DFT results

CaIrO3-type MgGeO3, (011) face, outermost layer O, subsurface O and O, from the bulk band edges by hybrid DFT (HSE06) => IP 9.5 eV
half-Heusler ScNiBi (F-43m), (110) face, outermost layer ScNiBi, subsurface ScNiBi, from the bulk band edges by DFT (r2SCAN) => IP 3.8 eV
CdAlSbSe (R3m), (11-20) face, outermost layer CdAlSbSe, subsurface CdAlSbSe, from the bulk band edges by r2SCAN+rVV10 => IP 5.2 eV
Pr6RuBr10 (P-1), (001) face, outermost layer Br, subsurface Br, Br and Pr, from the bulk band edges by r2SCAN+rVV10 (remark: 4f levels left out) => IP 4.0 eV
BiInO3 (Pna21), (100) face, outermost layer O, subsurface O and Bi, from the bulk band edges by hybrid DFT (HSE06) => IP 6.9 eV
LaNiSb (F-43m), (111) face, outermost layer La, subsurface Ni, from the bulk band edges by DFT (r2SCAN) => IP 2.6 eV
alpha-Y2Si2O7, (001) face, outermost layer O, subsurface O, O and Si, from the bulk band edges by hybrid DFT (HSE06) => IP 8.1 eV
Ba2NF (R-3m), (10-14) surface, ending in Ba over NF, from the bulk band edges by DFT (r2SCAN) => IP 2.1 eV
AgIrF6 (R-3), (10-14) face, outermost layer F, subsurface F, from the bulk band edges by DFT (r2SCAN) => IP 7.4 eV
MgCdSn2P4 (I-4), (101) face, outermost layer a half layer of P, subsurface Cd, P and Sn, from the bulk band edges by r2SCAN+rVV10 => IP 5.1 eV
GaVO4 (Cmcm), (010) face, outermost layer a half layer of Ga, subsurface 2 O, from the bulk band edges by DFT (r2SCAN) => IP 8.8 eV
Cu2CdGeSe2S2 (C2), (001) surface, ending in half a plane of Cd over Se, from the bulk band edges by DFT (r2SCAN) => IP 4.9 eV
ScNbCo2Bi2 (Pmn21), (001) face, outermost layer a half layer of Co, subsurface ScBi, from the bulk band edges by hybrid DFT (HSE06) => IP 4.0 eV
chalcopyrite CdGeP2 (I-42d), (001) surface, ending in half a plane of P over CdGe, from the bulk band edges by DFT (r2SCAN) => IP 5.5 eV
CuCrHfS4 (Imma), (001) surface, ending in Cu over Cr2S4, from the bulk band edges by hybrid DFT (HSE06) => IP 5.9 eV
AgPtTeO6 (C2/c), (001) face, outermost layer 3 O, subsurface PtTe, from the bulk band edges by DFT (r2SCAN) => IP 8.5 eV
Ca2Sb2S5 (P21/c), (10-1) face, outermost layer Ca, subsurface S, from the bulk band edges by hybrid DFT (HSE06) => IP 4.6 eV
Bi3NbO7 (C2221), (001) face, outermost layer Bi2O3, subsurface O, from the bulk band edges by hybrid DFT (HSE06) => IP 5.2 eV
CoGeS (P21/c), (010) surface, ending in GeS over Co, from the bulk band edges by hybrid DFT (HSE06) => IP 5.1 eV
beta-SnWO4, (100) face, outermost layer O, subsurface O, from the bulk band edges by hybrid DFT (HSE06) => IP 7.8 eV
SrTi(PO4)2 (C2/c), (311) face, outermost layer a half layer of O, subsurface a half layer of O and O, from the bulk band edges by DFT (r2SCAN) => IP 8.2 eV
SrBi2Ta2O9 (Aea2), (010) face, outermost layer 2 O, subsurface Ta, from the bulk band edges by hybrid DFT (HSE06) => IP 7.6 eV
Cu6TaNbS8 (P-4m2), (100) face, outermost layer a half layer of Cu2S2, subsurface CuNbS2, Cu2S2 and CuTaS2, from the bulk band edges by DFT (r2SCAN) => IP 5.0 eV
AgTaO(SeO3)2 (Cmcm), (110) face, outermost layer O, subsurface a half layer of Ag, Se and 3 O, from the bulk band edges by hybrid DFT (HSE06) => IP 7.0 eV